Simulation summary

We ran rev-vdW-DF2 on gold cyanide [R3m] and found that its reciprocal of the direction-averaged inverse hole effective mass is 1.453 m₀, its c11 is 14.65 GPa, its c12 is 4.59 GPa, its c13 is 6.83 GPa and its c33 is 647.8 GPa. When Cd1 Pb2 Sn1 Te4 [R-3m] is calculated with r²SCAN, the reciprocal of the direction-averaged inverse hole effective mass is 0.243 m₀.